Computed values

When SnAu<sub>5</sub> (space group P2/m, monoclinic) is calculated with DFT-PBEsol, the average of the 12 shortest interatomic distances from the Sn site is 2.947 Å.